Calculated properties

Formula & Space group & Case & experiment & Theory & Remark & Result \\
\hline
La2FeAlO6 & R-3, No. 148 & - & - & DFT-PBE & doubtful: it includes the strain energy of another functional's geometry & heat of formation -2.78 eV atom⁻¹ \\
Sc6InN7 & R-3m, No. 166 & ε_biax = +4.5% in the (0001) plane & - & DFT-PBEsol & - & εzz (z normal to the (0001) plane) -2.171 % \\
Co5PdO8 & R-3m, No. 166 & - & - & PBE+U & - & lattice parameter a 5.936 Å; unit-cell edge length c 14.76 Å \\
anti-Ruddlesden-Popper Ba4Sb2O & - & - & - & SCAN & - & heat of formation -1.74 eV atom⁻¹ \\
CdHgTe2 & R3m & - & - & DFT-PBEsol & - & relative energy E_rel (reference: P-6m2 structure) -149.1 meV/atom \\
Zn2Ta2O7 & C2/m, No. 12 & - & - & DFT-PBE & doubtful & lattice parameter a 6.788 Å \\
WMo2C3 & P-6m2, No. 187 & - & - & DFT (LDA) & - & density of states within about 0.4 eV of the Fermi energy 0.206 states/eV per atom \\
trigonal elemental selenium & - & - & a = 4.364 Å (300 K) & DFT-r2SCAN & doubtful & lattice parameter a 4.454 Å \\
LiO4Br & - & atomically thin sheet & - & DFT-PBEsol & - & lattice parameter a 4.408 Å; nearest-neighbor distance averaged over all atoms 1.703 Å; distance between the outermost atomic planes 1.903 Å \\
Mo2VReS8 & Pmm2, No. 25 & ε_biax = +2% in the (010) plane & - & PBE+D3(BJ) & - & average volume per atom 17.2 Å³/atom \\
HfZrTi2S8 & Pmm2, No. 25 & - & - & DFT-PBEsol & - & mass per unit volume 4.750 g/cm^3; nearest-neighbor distance averaged over all atoms 2.509 Å; lattice parameter a 4.579 Å; unit-cell parameter b 6.136 Å; unit-cell edge length c 7.738 Å; average nearest-neighbor distance at the 10-coordinate S site 2.866 Å \\
Ge5SSe2Te2 & P1, No. 1 & - & - & DFT (LDA) & - & theoretical VBM–CBM gap 0.16 eV \\
thortveitite-type magnesium diarsenate & - & uniaxially strained by +1.6% along [100] & - & GW (G0W0 from PBE) & - & theoretical minimum direct band gap 5.865 eV \\
BiIn3O6 & R3, No. 146 & ε_biax = -1% in the (0001) plane & - & DFT-PBEsol & - & average volume per atom 13.4 Å³/atom \\
YSc3InN5 & Cm, No. 8 & - & - & DFT-r2SCAN & - & CBM effective mass 0.39 m_e \\
LiBaAs & P-6m2, No. 187 & - & - & GW (G0W0 from PBE) & - & theoretical VBM–CBM gap 1.09 eV \\
InGa2PAs2 & Imm2, No. 44 & -3% biaxial strain in (001), no Poisson relaxation & - & HSE06@PBE & - & theoretical VBM–CBM gap 1.45 eV \\
AuAsZr2O6 & P4/mmm, No. 123 & - & - & DFT-PBEsol & - & average volume per atom 13.1 Å³/atom \\
PbSnPAs & R3m, No. 160 & - & - & MACE-MPA-0+D3(BJ) (machine-learned potential) & - & heat of formation 0.10 eV atom⁻¹ \\
Sn5C3 & P-43m & - & - & PET-MAD-S 1.6 (machine-learned potential) & - & B0 88 GPa \\
HfSeTe & P3m1, No. 156 & - & - & DFT (LDA) & - & density of states within about 0.2 eV of the Fermi energy 0.222 states/eV per atom; mean Fermi velocity ⟨vF⟩ 4.341 10⁵ m/s \\
ThFe2 & Fd-3m, No. 227 & pressure: 6 GPa & - & DFT-PBEsol & - & density of states within about 0.2 eV of the Fermi energy 1.406 states/eV per atom; spin polarisation in the vicinity of the Fermi level -49.58 %; highest spin magnetic moment among all atomic sites 1.475 μ_B \\
In2ClI & P4/mmm, No. 123 & - & - & MACE-MPA-0 (machine-learned potential) & - & minimum optical phonon frequency ω_min at the Γ point (imaginary modes negative) -60.56 cm-1 \\
GaAl2Sb3 & P3m1, No. 156 & - & - & PET-OMat-S (machine-learned potential) & - & average volume per atom 30.2 Å³/atom \\